| Compound | Symmetry | Case | Functional | Remark | Result |
|---|---|---|---|---|---|
| Cu1 H2 O2 Rb1 | C2, monoclinic | on the lattice of KCuH2O2 | PBEsol+D3 | doubtful | mh* (harmonic average over directions) 4.803 m_0 |
| Ge1 Pb1 S1 Se1 | Pmc2_1, orthorhombic | - | PW91 | - | mh* (harmonic average over directions) 0.479 m_0 |
| Al3 As4 In4 P3 | R3m, rhombohedral | +1% biaxial strain in the (0001) plane | DFT-PBEsol | - | mh* (harmonic average over directions) 0.141 m_0; total energy per atom referenced to zero strain 2.093 meV per atom; mean in-plane stress σ∥ (positive = tensile) 1.362 GPa |
| Sn7ZnO8 | Pmm2 | - | PBE+D3(BJ) | - | mh* (harmonic average over directions) 2.002 m_0 |
| In2 O3 | P3_121, trigonal | - | r2SCAN+rVV10 | doubtful | mh* (harmonic average over directions) 1.976 m_0 |
| F6 Li1 P1 | R-3, rhombohedral | +3% biaxial strain in the (0001) plane | DFT-PBE | doubtful | mh* (harmonic average over directions) 5.764 m_0 |
| monoclinic ZrO2 | P2_1/c, monoclinic | +0.75% biaxial strain in the (001) plane | DFT (LDA) | doubtful | mh* (harmonic average over directions) 2.427 m_0 |
| Ga5 In1 N8 Sc2 | P-42m, tetragonal | - | DFT-PBE | doubtful | mh* (harmonic average over directions) 2.304 m_0 |
| ordered Zr0.75Hf0.25O2 | P4/mmm, tetragonal | - | DFT-PBE | doubtful | mh* (harmonic average over directions) 0.715 m_0 |
| K6InAuS4 | R-3 | - | DFT-PBE | - | mh* (harmonic average over directions) 2.240 m_0 |
| Ge2 O6 Ti1 Zr1 | I4mm, tetragonal | - | DFT (LDA) | - | mh* (harmonic average over directions) 0.599 m_0 |
| Ag1 O1 Rb1 | I4/mmm, tetragonal | - | DFT-PBEsol | doubtful | mh* (harmonic average over directions) 3.618 m_0 |